With scalar-relativistic Hartree-Fock, we obtain for an isolated neutral Fe–In atom pair (lowest state identified, spin-unrestricted SCF) (remark: unlike r2SCAN's) a number of excess majority-spin electrons at a distance of 2 Å of 7.

With DFT-r2SCAN, we obtain for an O atom (bonded to 1 In and 2 Zn; 3.51 Å from the defect) at an O vacancy (charge +2; the missing O was bonded to 2 In and 1 Zn; nearest metals Zn at 2.4 Å, Zn at 2.8 Å, In at 2.9 Å, Ga at 3.9 Å and Zn at 4.0 Å) in underdense amorphous InGaZnO4 of density 4.75 g/cm³ (remark: not checked against measurements; a learned potential made the glass; includes a lasting rearrangement of the glass; without the cell's charged background, about 0.2 eV higher per unit of positive charge; with the core hole its sign may differ) an initial-state contribution to the O 1s binding energy shift from the average over O atoms in the defect-free film of -0.37 eV and an initial-state ΔBE(O 1s) vs. the same atom without the defect of 0.07 eV.